Mg2PtSn intermetallic [P4/mmm], (110) slab, film thickness 4.4 Å
functional: DFT (PBEsol)
surface energy σ: 0.9 J/m^2